According to r2SCAN+rVV10, the reaction Sn-O-H* + Ti(OMe)4 → Sn-O-Ti(OMe)3* + MeOH (next cycle's ligand exchange; following O-H* + SnCl4 → O-SnCl3* + HCl and then O-SnCl3* + H2O → O-SnCl2(OH)* + HCl and then O-SnCl2(OH)* + H2O → O-SnCl(OH)2* + HCl and then O-SnCl(OH)2* + H2O → O-Sn(OH)3* + HCl; the grafted Sn is bonded to one O and one OH of the surface) on α-cristobalite SiO2(101) surface with 4.9 single silanol groups/nm² (lateral cell size 1.63 nm²) (remark: not checked against measurements; other bonds change too; the starting surface has a lower form) has a reaction energy (from the separated reactants to the separated products) of -0.47 eV, a reaction energy (from the separated reactants to the adsorbed products, before desorption) of -1.59 eV and a desorption energy of the gaseous product of 1.12 eV.
At the DFT-HSE06 level, interstitial O in amorphous Ga-Zn-O with an Ga/Zn atomic ratio of 5/1 (mean over 4 sites with 3 Ga around the defect's anion) (remark: a learned potential made the glass; not checked against measurements; a lower hop is often missed) shows a lowest single-hop barrier (charge -2, the spare oxide ion moves on) of 1.10 eV.